Calculations on Ba2NiF6 [I4/mmm] with r2SCAN yield a bulk modulus K of 69 GPa.

Calculations on orthorhombic Al2EuLaO6 [Imm2] with r2SCAN yield a bulk modulus K of 201 GPa.

Calculations on rhombohedral RhKTe2 [R-3m] with r2SCAN yield a bulk modulus K of 45 GPa.

Calculations on tetragonal LiSi2B [P4_2/mnm] with r2SCAN yield a bulk modulus K of 100 GPa.

With PBE, we obtain for tetragonal Ru5VHoGe2 [P4/mmm] a bulk modulus K of 184 GPa.

Calculations on MgAlSi [Pnma] with r2SCAN yield a bulk modulus K of 74 GPa.

Calculations on CaNi4Si2 [I4/mcm] with r2SCAN yield a bulk modulus K of 155 GPa.

With r2SCAN, we obtain for tetragonal Fe2YGe2 [I4/mmm] a bulk modulus K of 113 GPa.